Simulation summary

## UPTe in I4/mmm
v2-sregTM results
density of states within about 0.4 eV of the Fermi energy: 1.232 states/eV per atom
electron spin polarization in an energy window around E_F: 67.94 %
largest local spin magnetic moment μ_spin: 1.793 Bohr magnetons
experiment: ordered moment 1.4 μB (UGeTe type, for U)

## Sc₆InS₄ in P2₁/m, neutral scandium vacancy (6-fold site), 44-atom cell
HISS results
density of states within about 0.4 eV of the Fermi energy: 0.382 states/eV per atom

## ZrTiSn in P6̄2m
HSE06 results
density of states within about 0.4 eV of the Fermi energy: 0.502 states/eV per atom

## Zr₂Fe₂In in P4/mbm, titanium-on-zirconium substitution, 1 in 12
MS-PBEl results
remark: doubtful
density of states within about 0.4 eV of the Fermi energy: 0.726 states/eV per atom
electron spin polarization in an energy window around E_F: -5.89 %
net spin magnetisation per cell: 18.84 Bohr magnetons
largest local spin magnetic moment μ_spin: 2.137 Bohr magnetons

## Sr₂ScIr₄Ge₃ in P4̄m2
rMS-RPBEl results
density of states within about 0.4 eV of the Fermi energy: 0.443 states/eV per atom

## NiCu₂Al₂ in R3m, neutral aluminum vacancy (next to 6 Al and 6 Cu), 35-atom cell
EV93 results
density of states within about 0.4 eV of the Fermi energy: 0.479 states/eV per atom

## HfZr₂N in R3̄m, carbon-on-nitrogen substitution, 1 in 7
N12 results
density of states within about 0.4 eV of the Fermi energy: 0.944 states/eV per atom

## hexagonal GaTe, tin-on-tellurium substitution, 1 in 16
rVV10 results
density of states within about 0.4 eV of the Fermi energy: 0.137 states/eV per atom

## RhPt₃Al₄ in R3, zinc-on-platinum substitution, 1 in 12
HISS results
density of states within about 0.4 eV of the Fermi energy: 0.280 states/eV per atom

## MgHfZrZn in P4mm
HSE06 results
density of states within about 0.4 eV of the Fermi energy: 0.549 states/eV per atom

## NbW3MoC5 in P3m1, neutral C vacancy (site 2 of 5), 40-atom cell
HSE06 results
density of states within about 0.4 eV of the Fermi energy: 0.201 states/eV per atom

## SrGa₂Al₆ in P4/mmm, nickel-on-aluminum substitution (site 2 of 3), 1 in 24
r2SCAN+rVV10 results
remark: doubtful
density of states within about 0.4 eV of the Fermi energy: 0.376 states/eV per atom

## L1₂-ordered Pt₃Ag, palladium-on-platinum substitution, 1 in 24
r²SCAN results
density of states within about 0.4 eV of the Fermi energy: 0.808 states/eV per atom

## Mo₂AlN in P6₃/mmc, phosphorus-on-nitrogen substitution, 12.5% P
BLYP results
density of states within about 0.4 eV of the Fermi energy: 0.724 states/eV per atom

## Ca₃Pd₂Ag in P4/mmm
N12 results
density of states within about 0.4 eV of the Fermi energy: 0.424 states/eV per atom

## Rb₂LiVF₆ in Fm3̄m, cobalt-on-vanadium substitution, 1 in 4
PBEsol results
remark: doubtful: the average over energy may be far from the value at the Fermi level itself, and can even change the other way
density of states within about 0.4 eV of the Fermi energy: 0.420 states/eV per atom
electron spin polarization in an energy window around E_F: 49.71 %